Calculated properties

## tetragonal Mg2LaInSi in I4mm, (100) slab, t_film = 6.6 Å
mBEEF results
remark: doubtful: it includes the strain energy of another functional's geometry
specific surface energy: 1.02 J/m²

## AgNiO2 in C2/c, (001) surface, 7.4 Å film
DFT (LDA) results
remark: doubtful: it includes the strain energy of another functional's geometry
specific surface energy: 1.04 J/m²

## tetragonal In4GaAs5 in I-4, (100) slab, t_film = 14.2 Å
MS0 results
remark: doubtful: it includes the strain energy of another functional's geometry
specific surface energy: 0.83 J/m²

## cubic Mn2IrAl in F-43m, (110) slab, t_film = 4.1 Å
DFT-r2SCAN results
specific surface energy: 1.71 J/m²